Calculated properties

crystal  symmetry  case  method  remark  result
W  Pm-3n, cubic  vacancy-mediated migration of calcium, W-site substitutional–vacancy pair, vacancy also on the W site  optB86b-vdW on r²SCAN geometries  the same calculation in r2SCAN missed its lab check on differences between solutes  activation energy of diffusion with equilibrium vacancies 5.62 eV; activation energy of diffusion at a fixed vacancy concentration 2.01 eV
CoSi2  Fm-3m, cubic  vacancy-mediated migration of bismuth, substitutional on the Si site, paired with a Si vacancy, chemical potentials limited by the elemental phases or spontaneous vacancy formation, competing compounds neglected  RPBE on r²SCAN geometries  the same calculation in r2SCAN missed its lab check; diffusion in real samples may be far faster  activation energy of diffusion with equilibrium vacancies (Co-rich) 1.77 eV; activation energy of diffusion with equilibrium vacancies (Si-rich) 2.39 eV
ScAl  Pm-3m, cubic  vacancy-mediated migration of copper, substitutional on the Sc site, paired with a Sc vacancy, chemical potentials limited by the elemental phases or spontaneous vacancy formation, competing compounds neglected  r²SCAN  this method missed its lab check; the whole cell distorts, so it may depend on the cell's size; may not be converged with the cell's size; an upper bound; diffusion in real samples may be far faster  activation energy of diffusion with equilibrium vacancies (Sc-rich) 2.86 eV; activation energy of diffusion with equilibrium vacancies (Al-rich) 1.87 eV
RuSi  Pm-3m, cubic  vacancy-mediated migration of aluminum, substitutional on the Si site, paired with a Si vacancy, chemical potentials limited by the elemental phases or spontaneous vacancy formation, competing compounds neglected  optB86b-vdW on r²SCAN geometries  the same calculation in r2SCAN missed its lab check; diffusion in real samples may be far faster  activation energy of diffusion with equilibrium vacancies (Ru-rich) 2.40 eV; activation energy of diffusion with equilibrium vacancies (Si-rich) 3.00 eV
HfC  Fm-3m  Sn migration by the vacancy mechanism, on C's site, paired with a vacancy of C, rich limits set by the pure elements or spontaneous vacancies, ignoring other compounds  r²SCAN  this method missed its lab check; diffusion in real samples may be far faster  activation energy of diffusion with equilibrium vacancies (Hf-rich) 3.48 eV; activation energy of diffusion with equilibrium vacancies (C-rich) 4.93 eV
ZrN  Fm-3m, cubic  vacancy-mediated migration of germanium, substitutional on the N site, paired with a N vacancy, chemical potentials limited by the elemental phases or spontaneous vacancy formation, competing compounds neglected  PBEsol on r²SCAN geometries  the same calculation in r2SCAN missed its lab check; diffusion in real samples may be far faster  activation energy of diffusion with equilibrium vacancies (Zr-rich) 3.32 eV; activation energy of diffusion with equilibrium vacancies (N-rich) 6.29 eV
AuAl2  Fm-3m  Ni migration by the vacancy mechanism, on Al's site, paired with a vacancy of Al, rich limits set by the pure elements or spontaneous vacancies, ignoring other compounds  optB86b-vdW on r²SCAN geometries  the same calculation in r2SCAN missed its lab check; an upper bound; diffusion in real samples may be far faster  activation energy of diffusion with equilibrium vacancies (Au-rich) 1.73 eV; activation energy of diffusion with equilibrium vacancies (Al-rich) 2.39 eV
TiB2  P6/mmm, hexagonal  vacancy-mediated migration of gallium, substitutional on the Ti site, paired with a Ti vacancy, chemical potentials limited by the elemental phases or spontaneous vacancy formation, competing compounds neglected  optB86b-vdW on r²SCAN geometries  the same calculation in r2SCAN missed its lab check; may not be converged with the cell's size; an upper bound; diffusion in real samples may be far faster  activation energy of diffusion with equilibrium vacancies (Ti-rich) 10.19 eV; activation energy of diffusion with equilibrium vacancies (B-rich) 6.90 eV
RhAl  Pm-3m  Sc migration by the vacancy mechanism, on Al's site, paired with a vacancy of Al, rich limits set by the pure elements or spontaneous vacancies, ignoring other compounds  PBEsol on r²SCAN geometries  the same calculation in r2SCAN missed its lab check; diffusion in real samples may be far faster  activation energy of diffusion with equilibrium vacancies (Rh-rich) 2.24 eV; activation energy of diffusion with equilibrium vacancies (Al-rich) 4.18 eV
NbAl3  I4/mmm, tetragonal  vacancy-mediated migration of hafnium, substitutional on the Al site, paired with an Al vacancy, chemical potentials limited by the elemental phases or spontaneous vacancy formation, competing compounds neglected  PBEsol on r²SCAN geometries  the same calculation in r2SCAN missed its lab check; an upper bound; diffusion in real samples may be far faster  activation energy of diffusion with equilibrium vacancies (Nb-rich) 2.79 eV; activation energy of diffusion with equilibrium vacancies (Al-rich) 3.36 eV
TaN  P-6m2, hexagonal  vacancy-mediated migration of beryllium, substitutional on the Ta site, paired with a Ta vacancy, chemical potentials limited by the elemental phases or spontaneous vacancy formation, competing compounds neglected  r²SCAN  this method missed its lab check; a structure wasn't relaxed in its final electronic state; diffusion in real samples may be far faster  activation energy of diffusion with equilibrium vacancies (Ta-rich) 5.25 eV; activation energy of diffusion with equilibrium vacancies (N-rich) 2.60 eV
MoSi2  I4/mmm, tetragonal  vacancy-mediated migration of zirconium, substitutional on the Mo site, paired with a Mo vacancy, chemical potentials limited by the elemental phases or spontaneous vacancy formation, competing compounds neglected  optB86b-vdW on r²SCAN geometries  the same calculation in r2SCAN missed its lab check; may not be converged with the cell's size; an upper bound; diffusion in real samples may be far faster  activation energy of diffusion with equilibrium vacancies (Mo-rich) 9.27 eV; activation energy of diffusion with equilibrium vacancies (Si-rich) 7.89 eV
TiC  Fm-3m, cubic  vacancy-mediated migration of beryllium, substitutional on the C site, paired with a C vacancy, chemical potentials limited by the elemental phases or spontaneous vacancy formation, competing compounds neglected  optB86b-vdW on r²SCAN geometries  the same calculation in r2SCAN missed its lab check; diffusion in real samples may be far faster  activation energy of diffusion with equilibrium vacancies (Ti-rich) 2.00 eV; activation energy of diffusion with equilibrium vacancies (C-rich) 2.86 eV
NbSi2  P6222  Ag migration by the vacancy mechanism, on Nb's site, paired with a vacancy of Nb, rich limits set by the pure elements or spontaneous vacancies, ignoring other compounds  RPBE on r²SCAN geometries  the same calculation in r2SCAN missed its lab check; an upper bound; diffusion in real samples may be far faster  activation energy of diffusion with equilibrium vacancies (Nb-rich) 7.97 eV; activation energy of diffusion with equilibrium vacancies (Si-rich) 6.39 eV
Ru2Al3  I4/mmm, tetragonal  vacancy-mediated migration of vanadium, substitutional on the Ru site, paired with a Ru vacancy, chemical potentials limited by the elemental phases or spontaneous vacancy formation, competing compounds neglected  PBEsol on r²SCAN geometries  the same calculation in r2SCAN missed its lab check; an upper bound; diffusion in real samples may be far faster  activation energy of diffusion with equilibrium vacancies (Ru-rich) 5.56 eV; activation energy of diffusion with equilibrium vacancies (Al-rich) 3.89 eV
TiSi  Pnma  Au migration by the vacancy mechanism, on Si's site, paired with a vacancy of Si, axes b < c < a, rich limits set by the pure elements or spontaneous vacancies, ignoring other compounds  PBEsol on r²SCAN geometries  the same calculation in r2SCAN missed its lab check; diffusion in real samples may be far faster  activation energy of diffusion with equilibrium vacancies (Ti-rich) 4.24 eV; activation energy of diffusion with equilibrium vacancies (Si-rich) 5.95 eV
Cu  Fm-3m  Bi migration by the vacancy mechanism, on Cu's site, paired with a vacancy of Cu  optB86b-vdW on r²SCAN geometries  the same calculation in r2SCAN missed its lab check on differences between solutes  activation energy of diffusion with equilibrium vacancies 1.39 eV; activation energy of diffusion at a fixed vacancy concentration 0.25 eV
VN  P-6m2, hexagonal  vacancy-mediated migration of chromium, substitutional on the V site, paired with a V vacancy, chemical potentials limited by the elemental phases or spontaneous vacancy formation, competing compounds neglected  PBEsol on r²SCAN geometries  the same calculation in r2SCAN missed its lab check; diffusion in real samples may be far faster  activation energy of diffusion with equilibrium vacancies (V-rich) 7.65 eV; activation energy of diffusion with equilibrium vacancies (N-rich) 4.89 eV